* glassy hafnium zirconium silicon oxynitride (Hf0.61Zr0.23Si0.16O1.021N0.653): r²SCAN+rVV10 (remark: a learned potential made the glass) mass density 7.984 g cm⁻³, modulus of elasticity 160 GPa, cation coordination number (mean) 5.75, mean nearest-neighbour bond distance 2.093 Å, energy of formation ΔEf -2.78 eV per atom
* glassy Al0.43Si0.38Zr0.1B0.09O1.74: r²SCAN+rVV10 (remark: a learned potential made the glass) mass density 2.998 g cm⁻³, modulus of elasticity 97.4 GPa, cation coordination number (mean) 4.35, mean nearest-neighbour bond distance 1.761 Å, energy of formation ΔEf -3.07 eV per atom
* glassy Si0.58Zr0.23B0.19O1.91: r²SCAN with HSE06's shift (remark: a learned potential made the glass) computed Tauc-plot optical bandgap 5.98 eV, refractive index (633 nm) 1.624
* glassy Ta0.77Ti0.16Nb0.07Ox: r²SCAN+rVV10 (remark: a learned potential made the glass) mass density 6.844 g cm⁻³, modulus of elasticity 98.3 GPa, cation coordination number (mean) 5.70, mean nearest-neighbour bond distance 1.952 Å, energy of formation ΔEf -3.05 eV per atom
* glassy Al0.65Ta0.21Ti0.14O1.78: r2SCAN meta-GGA (remark: a learned potential made the glass) low-frequency dielectric constant 12.1
* glassy Ta0.66Zn0.17Zr0.17O2.16: r²SCAN with HSE06's shift (remark: a learned potential made the glass) computed Tauc-plot optical bandgap 4.69 eV, refractive index (633 nm) 2.126
* glassy Ti0.5Si0.34Al0.16O1.92: r²SCAN with HSE06's shift (remark: a learned potential made the glass) computed Tauc-plot optical bandgap 4.27 eV, refractive index (633 nm) 1.924
* glassy Al0.54Hf0.24Zr0.22O1.73: r²SCAN with HSE06's shift (remark: a learned potential made the glass) computed Tauc-plot optical bandgap 5.58 eV, refractive index (633 nm) 1.915
* glassy silicon magnesium oxynitride (Si0.71Mg0.29O0.437N0.849): r²SCAN+rVV10 (remark: a learned potential made the glass) mass density 2.954 g cm⁻³, modulus of elasticity 186 GPa, cation coordination number (mean) 4.23, mean nearest-neighbour bond distance 1.844 Å, energy of formation ΔEf -1.72 eV per atom
* amorphous Al54Ti46 oxide: r2SCAN meta-GGA (remark: a learned potential made the glass) low-frequency dielectric constant 16.2
* amorphous Si64Al20Ti16 oxide: r²SCAN+rVV10 (remark: a learned potential made the glass) mass density 2.551 g cm⁻³, modulus of elasticity 79.6 GPa, cation coordination number (mean) 4.14, mean nearest-neighbour bond distance 1.686 Å, energy of formation ΔEf -3.04 eV per atom
* glassy hafnium zirconium aluminum oxynitride (Hf0.55Zr0.31Al0.14O1.219N0.474): r²SCAN+rVV10 (remark: a learned potential made the glass) mass density 7.757 g cm⁻³, modulus of elasticity 157 GPa, cation coordination number (mean) 5.85, mean nearest-neighbour bond distance 2.099 Å, energy of formation ΔEf -3.04 eV per atom
* glassy HfTiOx (Hf:Ti = 81:19): r²SCAN+rVV10 (remark: a learned potential made the glass) mass density 8.480 g cm⁻³, modulus of elasticity 141 GPa, cation coordination number (mean) 6.22, mean nearest-neighbour bond distance 2.072 Å, energy of formation ΔEf -3.65 eV per atom
* glassy Zr0.52Ti0.33La0.15O1.93: r²SCAN with HSE06's shift (remark: a learned potential made the glass) computed Tauc-plot optical bandgap 4.42 eV, refractive index (633 nm) 2.246
* glassy hafnium lanthanum zirconium oxynitride (Hf0.77La0.15Zr0.08O0.962N0.642): r²SCAN+rVV10 (remark: a learned potential made the glass) mass density 8.994 g cm⁻³, modulus of elasticity 135 GPa, cation coordination number (mean) 6.07, mean nearest-neighbour bond distance 2.207 Å, energy of formation ΔEf -2.90 eV per atom
* amorphous Zn64Sn36 oxide: r²SCAN with HSE06's shift (remark: a learned potential made the glass) refractive index (633 nm) 2.105
* amorphous Al63La16Si14Hf7 oxide: r2SCAN meta-GGA (remark: a learned potential made the glass) low-frequency dielectric constant 11.8
* glassy aluminum boron silicon barium oxynitride (Al0.43B0.31Si0.18Ba0.08O0.874N0.45): r2SCAN meta-GGA (remark: a learned potential made the glass) low-frequency dielectric constant 8.05
* glassy Se0.41Ge0.3Si0.16S0.13: r²SCAN with HSE06's shift (remark: a learned potential made the glass) refractive index (1550 nm) 2.959
* glassy Al0.75Mg0.19La0.06O1.41: r2SCAN meta-GGA (remark: a learned potential made the glass) low-frequency dielectric constant 9.51
* amorphous La41Y28Si17Hf14 oxide: r²SCAN with HSE06's shift (remark: a learned potential made the glass) computed Tauc-plot optical bandgap 5.58 eV, refractive index (633 nm) 1.973
* glassy Hf0.62Mg0.23Zr0.15O1.77: r²SCAN+rVV10 (remark: a learned potential made the glass) mass density 7.925 g cm⁻³, modulus of elasticity 147 GPa, cation coordination number (mean) 6.16, mean nearest-neighbour bond distance 2.096 Å, energy of formation ΔEf -3.59 eV per atom
* glassy silicon calcium oxynitride (Si0.68Ca0.32O1.16N0.347): r²SCAN+rVV10 (remark: a learned potential made the glass) mass density 2.741 g cm⁻³, modulus of elasticity 84.1 GPa, cation coordination number (mean) 4.65, mean nearest-neighbour bond distance 1.979 Å, energy of formation ΔEf -2.66 eV per atom
* amorphous Hf44Y35Ti21 oxide: r²SCAN+rVV10 (remark: a learned potential made the glass) mass density 6.961 g cm⁻³, modulus of elasticity 134 GPa, cation coordination number (mean) 6.36, mean nearest-neighbour bond distance 2.154 Å, energy of formation ΔEf -3.71 eV per atom